First-principles data

Formula  System  Theory  ⟨d<sub>NN</sub>⟩ [Å]  Vertical distance between the top and bottom atoms [Å]  Distance from selenium to the closest atom in its first coordination shell [Å]  Maximum first-shell Se–neighbour separation r<sub>max</sub> [Å]
TaSnSe<sub>4</sub>  2D form, under an in-plane biaxial strain of +2%  PBE  2.642  3.064  2.595  2.850